one-shot HSE06 on r²SCAN+rVV10 orbitals and geometries gives an unsupported (101) thin film of I41/amd anatase TiO$_{2}$ with a thickness of 6 metal-atom layers (2×1 cell, bare, 2 Sm_Ti + 1 V_O per 39 Å² cell, dopants in the second cation layer) (remark: the same calculation in r2SCAN+rVV10 missed its lab check) a Sm segregation energy relative to the central layer of the film, negative for favorable segregation of -0.218 eV per Sm. r²SCAN on r²SCAN+rVV10 geometries gives a free-standing (-111) film of 6 cation layers cut from monoclinic (P21/c) Hf0.5Zr0.5O2 (Hf and Zr in alternate planes, bare, doped with 2 Sm for Hf and 1 O vacancy per 44 Å² cell, dopants in the second cation layer) (remark: the same calculation in r2SCAN+rVV10 missed its lab check; includes a move of the O vacancy to the surface) a Sm segregation energy relative to the central layer of the film, negative for favorable segregation of -0.486 eV per Sm.